Calculated properties

Pd2NiGa in P4/mmm was studied in PBEsol, where its polycrystalline longitudinal elastic wave velocity v_l equals 5.040 km s⁻¹, its polycrystalline shear wave velocity equals 2.387 km s⁻¹ and its elastic Debye temperature θ_D equals 337.5 K.